Simulation summary

cubic Sc2O3 (Ia-3), N on O's site next to N on O's site, in its lowest form at each charge by r²SCAN (remark: not checked against measurements) => (3+/2+) charge transition level above the VBM 0.96 eV, linear pressure coefficient of ε(+3/+2) − E_VBM -32 meV/GPa, ∂(E_CBM − ε(+3/+2))/∂P 40 meV/GPa